compound, space group, case, functional, remark, result
GaAlN2, P-4m2, at 7.5 GPa, r²SCAN, -, volume 10.5 A^3/atom
TaNbInC, P-3m1, -, r²SCAN, -, electron-phonon resistivity at 300 K 24.8 uOhm cm
TaNbCN, Pmma, -, OFR2, -, ΔHf -0.98 eV/atom
TaAlB4, P6/mmm, -, PBEsol, -, lowest zone-center optical phonon frequency (negative if imaginary) 149.5 cm-1
Ga2CS, P-4m2, -, r²SCAN, doubtful: two programs disagree under PBEsol, mean distance to the closest neighbouring atom 2.097 Å; a-axis length 3.493 Å; lattice parameter c 5.180 Å; mean distance d_avg of the 2 nearest atoms from the Ga site 2.005 Å
Sr2PdCu, R3m, under biaxial strain of -2% in the (11-20) plane, r2SCAN+SOC, -, "DOS within ~0.2 eV of EF 0.643 states/eV per atom; Fermi-surface average of vF 4.852 10⁵ m/s; energy difference ΔE with respect to the unstrained lattice 3.843 meV/atom; average in-plane normal stress (+ tensile, − compressive) -0.982 GPa"
PbO, Pnma, under biaxial strain of -2% in the (100) plane, r2SCAN+rVV10, -, out-of-plane strain ε⊥ for the (100) orientation 1.542 %
SrCaI4, P2/m, -, rVV10, -, lowest zone-center optical phonon frequency (negative if imaginary) 37.74 cm-1
LuAlO3, R3c, -, WC, doubtful: it includes the strain energy of another functional's geometry, ΔHf -3.32 eV/atom
Hf2V3Ag, R-3m, -, MACE-MPA-0 (machine-learned potential), -, bulk modulus 129 GPa
Cs4AuCuAs2, C2/m, P = 4 GPa, PBEsol, -, calculated E_gap 0.50 eV
H6O2ICl, R3m, -3% biaxial strain in the (0001) plane, PET-MAD-S 1.6+D3(BJ) (machine-learned potential), -, "energy difference ΔE with respect to the unstrained lattice 2.423 meV/atom; average in-plane normal stress (+ tensile, − compressive) -0.837 GPa"